Simulation summary

formula & symmetry & method & magnetic moment per atom [μB per atom] \\
\hline
MnCl$_{3}$ & R-3c & r²SCAN+rVV10 & 1.0 \\